First-principles data

Task: estimate the LAK result for SnSi5 [I-4m2].
Answer: reciprocal of the direction-averaged inverse hole effective mass 0.208 m₀

Task: estimate the DFT (PBE) result for the calcium indium oxide Ca₂In₂O₅ [Ima2] (remark: doubtful).
Answer: reciprocal of the direction-averaged inverse hole effective mass 0.914 m₀

Task: estimate the DFT (PBEsol) result for the lutetium gallium aluminum sulfide LuGa₂AlS₆ [R3].
Answer: reciprocal of the direction-averaged inverse hole effective mass 0.894 m₀

Q: What does DFT (PBE) give for zinc-blende GaN (+0.75% [001] uniaxial strain)?
A: The reciprocal of the direction-averaged inverse hole effective mass is 0.349 m₀, the E(ε) − E(0) is 0.329 meV per atom and the stress along the uniaxial loading direction (positive for tension) is 1.256 GPa.
As measured, unstrained GaN (hexagonal, P63mc) has a hole mass of 0.8 m_e (300 K).

Q: What does optB88-vdW give for the tantalum molybdenum rhenium sulfide TaMo₂ReS₈ [Imm2]?
A: The reciprocal of the direction-averaged inverse hole effective mass is 0.757 m₀.

Q: What does r2SCAN+SOC give for a sheet of PbSeO3 (-1.5% biaxial strain in its plane)?
A: The reciprocal of the direction-averaged inverse hole effective mass is 2.057 m₀, the E(ε) − E(0) is 1.667 meV per atom and the mean in-plane stress (σxx + σyy)/2 (negative in compression) is -0.458 N/m.

Task: estimate the PBE+D3(BJ) result for α-NaS [P6̄2m] (biaxial ε∥ = +1.6%, (0001) plane).
Answer: reciprocal of the direction-averaged inverse hole effective mass 1.082 m₀

Q: What does GFN1-xTB (tight binding) give for W₂Mo₂S₇Se [Cm] (remark: doubtful)?
A: The reciprocal of the direction-averaged inverse hole effective mass is 1.438 m₀.

Task: estimate the DFT (PBE) result for Y₃Al₂BN₆ [P3m1].
Answer: reciprocal of the direction-averaged inverse hole effective mass 3.434 m₀

Task: estimate the DFT (LDA) result for cubic BaTiO₃ [Pm3̄m] ([110]–[001] shear strain: +1.8%) (remark: doubtful).
Answer: reciprocal of the direction-averaged inverse hole effective mass 1.083 m₀

Task: estimate the optB88-vdW result for TiO₂-II (+1.6% [001] uniaxial strain).
Answer: reciprocal of the direction-averaged inverse hole effective mass 1.067 m₀, E(ε) − E(0) 2.154 meV per atom and stress along the uniaxial loading direction (positive for tension) 4.166 GPa
As measured, unstrained TiO2 (anatase, I41/amd) has a hole mass of 0.8 m_e.

Q: What does DFT (LDA) give for SnSiO₄ [Cc] (remark: doubtful)?
A: The reciprocal of the direction-averaged inverse hole effective mass is 3.691 m₀.

Task: estimate the WC result for the scandium aluminum nitride ScAlN₂ [P4/mmm] (biaxial ε∥ = +0.8%, (110) plane).
Answer: reciprocal of the direction-averaged inverse hole effective mass 0.276 m₀

Q: What does DFT (PBEsol) give for the lanthanum aluminum gallium oxide LaAlGa₂O₆ [R3]?
A: The reciprocal of the direction-averaged inverse hole effective mass is 1.947 m₀.

Q: What does rev-vdW-DF2 give for WMoS₃Se [P3m1] (+2% equibiaxial strain in (0001), other strain components zero)?
A: The reciprocal of the direction-averaged inverse hole effective mass is 0.650 m₀.

Q: What does vdW-DF-cx give for PbSc₂B₂S₇ [R32]?
A: The reciprocal of the direction-averaged inverse hole effective mass is 1.341 m₀.

Task: estimate the DFT (PBEsol) result for the hafnium zirconium sulfide HfZrS₄ [P3̄m1].
Answer: reciprocal of the direction-averaged inverse hole effective mass 0.630 m₀

Q: What does DFT (PBEsol) give for the cadmium zinc telluride Cd₂ZnTe₃ [Imm2] (-3% equibiaxial strain in (010), other strain components zero)?
A: The reciprocal of the direction-averaged inverse hole effective mass is 0.175 m₀ and the average in-plane stress (tensile positive) is -3.443 GPa.

Task: estimate the DFT (PBEsol) result for Au3TaSe2Te2 [Cmm2].
Answer: reciprocal of the direction-averaged inverse hole effective mass 0.295 m₀, modulus of rigidity (Hill average) 17.86 GPa, modulus of elasticity (Hill average) 45.48 GPa, Poisson's ratio νH in the Hill approximation 0.274 and longitudinal acoustic velocity (polycrystalline average) 2.569 km s⁻¹

Q: What does DFT (LDA) give for GaAl2N3 [C222]?
A: The reciprocal of the direction-averaged inverse hole effective mass is 0.614 m₀.

Q: What does DFT (PBEsol) give for the lithium lead hafnium selenide Li₂PbHfSe₄ [Pmm2] (2 GPa) (remark: doubtful: the gap is so narrow that the bands may be inverted)?
A: The reciprocal of the direction-averaged inverse hole effective mass is 0.360 m₀.

Task: estimate the DFT (PBE) result for a free-standing 2D crystal of W₂Se₃Te (+3.2% in-plane biaxial strain) (remark: doubtful).
Answer: reciprocal of the direction-averaged inverse hole effective mass 2.199 m₀

Q: What does DFT (LDA) give for the titanium platinum aluminum phosphide Ti₂Pt₂AlP [R3m]?
A: The reciprocal of the direction-averaged inverse hole effective mass is 0.866 m₀.

Task: estimate the DFT (PBEsol) result for BAl5N5P [P3m1] (+1.6% uniaxial strain along [0001]).
Answer: reciprocal of the direction-averaged inverse hole effective mass 0.392 m₀

Q: What does LAK give for Ga₂AlBSb₄ [Cm]?
A: The reciprocal of the direction-averaged inverse hole effective mass is 0.121 m₀.

Q: What does GFN1-xTB (tight binding) give for GeSi₅N₈ [Pm]?
A: The reciprocal of the direction-averaged inverse hole effective mass is 1.837 m₀.

Task: estimate the DFT (r2SCAN) result for the tantalum oxide Ta₂O₅ [Cm].
Answer: reciprocal of the direction-averaged inverse hole effective mass 2.232 m₀

Task: estimate the PBE+D3(BJ) result for Al₃As₂Sb [I4̄m2] (-0.75% [001] uniaxial strain).
Answer: reciprocal of the direction-averaged inverse hole effective mass 0.215 m₀

Task: estimate the DFT (r2SCAN) result for the magnesium oxide MgO [P4₂/mnm].
Answer: reciprocal of the direction-averaged inverse hole effective mass 2.000 m₀ and melting temperature 2320 K
Measurements on MgO (cubic, Fm-3m) find a melting point of 2852 °C.

Task: estimate the DFT (PBE) result for the barium strontium titanium oxide BaSrTi₂O₆ [Fm3̄m] ([001]–[110] shear strain: +2.25%).
Answer: reciprocal of the direction-averaged inverse hole effective mass 1.163 m₀, E(ε) − E(0) 2.313 meV per atom and stress in shear 2.604 GPa

Task: estimate the DFT (LDA) result for the strontium zirconium tin oxide Sr₂ZrSnO₆ [P4/mmm] (remark: doubtful).
Answer: reciprocal of the direction-averaged inverse hole effective mass 1.125 m₀

Task: estimate the DFT (PBE) result for the indium aluminum arsenide In₂AlAs₃ [Pm] (-2.4% [100] uniaxial strain) (remark: doubtful: the gap is so narrow that the bands may be inverted).
Answer: reciprocal of the direction-averaged inverse hole effective mass 0.079 m₀